Calculated properties

Crystal & Symmetry & Method & Remark & Result \\
\hline
NaCu2VS4 & P-42m & MACE-MPA-0 (machine-learned potential) & - & elastic constant C11 63.32 GPa; elastic constant C12 8.29 GPa; elastic constant C13 9.38 GPa; elastic constant C33 36.71 GPa; elastic constant C44 -1.14 GPa \\
SnO & P63mc & r2SCAN+rVV10 & doubtful: the cell is unstable against strain in DFT & elastic constant C11 53.54 GPa; elastic constant C12 67.57 GPa; elastic constant C13 11.01 GPa; elastic constant C33 30.56 GPa; elastic constant C44 19.82 GPa \\
Ni₅USi₃ & P4/mmm & r2SCAN meta-GGA & doubtful & elastic constant C11 286.3 GPa; elastic constant C12 61.76 GPa; elastic constant C13 133.4 GPa; elastic constant C33 260.9 GPa; elastic constant C44 95.12 GPa \\
Ag₃SeO₃F₃ & R3 & SevenNet-0 (machine-learned potential) & - & elastic constant C11 54.12 GPa; elastic constant C12 77.56 GPa; elastic constant C13 54.03 GPa; elastic constant C33 55.68 GPa; elastic constant C44 -22.13 GPa \\
B₇NP₆ & I-4m2 & PET-OMat-S (machine-learned potential) & - & elastic constant C11 387.8 GPa; elastic constant C12 25.87 GPa; elastic constant C13 73.59 GPa; elastic constant C33 357.4 GPa; elastic constant C44 -811.1 GPa \\
Li₈Si & I4/mmm & PET-OMAD-S (machine-learned potential) & - & elastic constant C11 38.51 GPa; elastic constant C12 8.11 GPa; elastic constant C13 5.52 GPa; elastic constant C33 52.93 GPa; elastic constant C44 11.84 GPa \\
NiCu₂Pt₅ & R-3m & MACE-MPA-0 (machine-learned potential) & - & elastic constant C11 278.1 GPa; elastic constant C12 181.9 GPa; elastic constant C13 140.6 GPa; elastic constant C33 327.9 GPa; elastic constant C44 10.68 GPa \\
ZnTa & P4/nmm & PET-OMat-S (machine-learned potential) & - & elastic constant C11 163.8 GPa; elastic constant C12 140.8 GPa; elastic constant C13 81.89 GPa; elastic constant C33 181.8 GPa; elastic constant C44 -0.61 GPa \\
CrPbF₆ & R-3m & SevenNet-0 (machine-learned potential) & - & elastic constant C11 67.35 GPa; elastic constant C12 65.41 GPa; elastic constant C13 37.81 GPa; elastic constant C33 86.53 GPa; elastic constant C44 4.70 GPa \\
Na2ZrSO6 & R-3 & DFT (PBEsol) & - & elastic constant C11 294.7 GPa; elastic constant C12 112.8 GPa; elastic constant C13 98.20 GPa; elastic constant C33 290.8 GPa \\
NaKFrP & P-3m1 & PET-MAD-S 1.6 (machine-learned potential) & - & elastic constant C11 29.53 GPa; elastic constant C12 6.24 GPa; elastic constant C13 -2.02 GPa; elastic constant C33 9.97 GPa; elastic constant C44 -27.09 GPa \\
Mn₂HfSb₂ & I4/mmm & SevenNet-0 (machine-learned potential) & - & elastic constant C11 75.31 GPa; elastic constant C12 126.8 GPa; elastic constant C13 65.55 GPa; elastic constant C33 148.7 GPa; elastic constant C44 14.35 GPa \\
CuCeO₃ & R-3c & SevenNet-l3i5 (machine-learned potential) & - & elastic constant C11 -235.4 GPa; elastic constant C12 650.2 GPa; elastic constant C13 125.8 GPa; elastic constant C33 193.6 GPa; elastic constant C44 2.79 GPa \\
MoZrNbN2 & R3m & PET-OMat-S (machine-learned potential) & - & elastic constant C11 317.2 GPa; elastic constant C12 215.0 GPa; elastic constant C13 185.5 GPa; elastic constant C33 375.9 GPa; elastic constant C44 -951.2 GPa \\
K2CN2 & I4/mmm & SevenNet-0 (machine-learned potential) & - & elastic constant C11 20.93 GPa; elastic constant C12 28.99 GPa; elastic constant C13 14.16 GPa; elastic constant C33 21.31 GPa; elastic constant C44 -2.17 GPa \\
CuCoTa₂ & I4/mmm & EAM (force field) & - & elastic constant C11 179.0 GPa; elastic constant C12 193.4 GPa; elastic constant C13 172.8 GPa; elastic constant C33 216.0 GPa; elastic constant C44 100.5 GPa \\
AlSc₄CuTe₈ & P-42m & PET-OMat-S (machine-learned potential) & - & elastic constant C11 20.20 GPa; elastic constant C12 12.79 GPa; elastic constant C13 15.26 GPa; elastic constant C33 27.30 GPa; elastic constant C44 -6.21 GPa \\
InIrF₆ & R-3m & DFT (PBEsol) & - & elastic constant C11 3.77 GPa; elastic constant C12 1.43 GPa; elastic constant C13 4.92 GPa; elastic constant C33 161.8 GPa; elastic constant C44 2.22 GPa \\
Na2Zn2SbAs & P-4m2 & r2SCAN meta-GGA & - & elastic constant C11 66.03 GPa; elastic constant C12 39.35 GPa; elastic constant C13 24.93 GPa; elastic constant C33 82.15 GPa; elastic constant C44 -13.14 GPa \\
Co4Fe2PtNi3 & P4mm & MACE-MPA-0 (machine-learned potential) & doubtful: it relaxed to a cell whose proportions differ from the given one's by over 8% & elastic constant C11 233.6 GPa; elastic constant C12 172.4 GPa; elastic constant C13 198.4 GPa; elastic constant C33 194.0 GPa; elastic constant C44 139.4 GPa \\
Co₅Ge & P-3m1 & DFT (PBEsol) & doubtful: the cell is unstable against strain in DFT & elastic constant C11 340.5 GPa; elastic constant C12 215.9 GPa; elastic constant C13 118.4 GPa; elastic constant C33 393.7 GPa; elastic constant C44 50.07 GPa \\
AgPdTa & I4mm & MACE-MPA-0 (machine-learned potential) & doubtful: the cell is unstable against strain in DFT & elastic constant C11 189.9 GPa; elastic constant C12 203.7 GPa; elastic constant C13 137.5 GPa; elastic constant C33 342.0 GPa; elastic constant C44 88.32 GPa \\
BaBi2HfO6 & R3 & r2SCAN meta-GGA & doubtful: the cell is unstable against strain in DFT & elastic constant C11 111.3 GPa; elastic constant C12 138.4 GPa; elastic constant C13 60.38 GPa; elastic constant C33 101.6 GPa; elastic constant C44 20.08 GPa \\
K2PdBr6 & R-3 & r2SCAN+D3(BJ) & doubtful: the cell is unstable against strain in DFT & elastic constant C11 21.84 GPa; elastic constant C12 21.84 GPa; elastic constant C13 14.50 GPa; elastic constant C33 30.49 GPa; elastic constant C44 2.96 GPa \\